Simulation summary

Calculations on Rb₄La₃BiS₈ (R3̄m) with r2SCAN+rVV10 yield a shortest Bi–S distance of 2.87 angstrom, a shortest La–S distance of 2.90 angstrom and a shortest Rb–S distance of 3.34 angstrom.
Calculations on Bi₁₇W₃O₃₄ (P1) with r2SCAN+U yield a shortest W–O distance of 1.76 angstrom and a shortest Bi–O distance of 2.07 angstrom.